Computed values

formula & symmetry & theory & result \\
\hline
Eu2AtBr3 & P63mc & r2SCAN+rVV10 & E_hull 62 meV per atom; density 5.53 g/cm3; heat of formation with spin-orbit effects included -2.049 eV/atom \\
FeV(PO4)2(OH)2 & P-1 & r2SCAN+U & average iron spin moment with its induced spin polarisation included 5 μB \\
PdAg2S & Cmcm & DFT (r2SCAN) & optical dielectric constant (real part, 633 nm) 7.6; Im(ε) at 633 nm 10 \\
Na5CmO4 & Immm & DFT (r2SCAN) & separation of the two highest valence bands in the VBM spin channel 0.10 eV \\
SrCaPt & Pnma & DFT (r2SCAN) & unscreened Drude ħω_p 2.50 eV; lowest unscreened intraband plasma energy over electric-field directions 2.42 eV; ħω of the lowest plasmon 8.63 eV; plasmonic quality factor −ε1/ε2 at 633 nm 0.75; solar-weighted absorptance of an optically thick sample 43 %; VLT (10 nm film) 45 % \\
Ba2Ga2Ge2As & C2/m & DFT (r2SCAN) & band center ε_4p − EF of occupied As states -2.10 eV \\
Ba3Sr2CaTe6 & C2/m & r2SCAN+rVV10 shifted to the HSE06 gap & nb(589 nm) 2.55; refractive index n at 49° from [100] (λ = 589 nm) 2.55; refractive index n for 589 nm light polarised at 36° to the c axis 2.56 \\
BaMo2(P2O7)2 & C2/c & r2SCAN+U & bulk modulus K 62 GPa \\
Mn2Pd8Si & Immm & DFT (r2SCAN) & total magnetic moment per atom 0.00 μB per atom \\
Hf4GaN2 & Cmcm & DFT (r2SCAN) & shear modulus of elasticity 104 GPa; Young's modulus (Y) 266 GPa; Poisson's ratio 0.27; density 12.9 g/cm3; hydrostatic bulk modulus 193 GPa; universal anisotropic index 0.43 \\
Ba2NpF8 & C2/m & DFT (r2SCAN) & nearest-neighbour Np–F distance 2.17 angstrom; nearest-neighbour Ba–F distance 2.62 angstrom \\
Cs3W2NCl10 & I4/mmm & r2SCAN+U+rVV10 & calculated min. direct gap 1.45 eV; calculated band gap with SOC 1.32 eV \\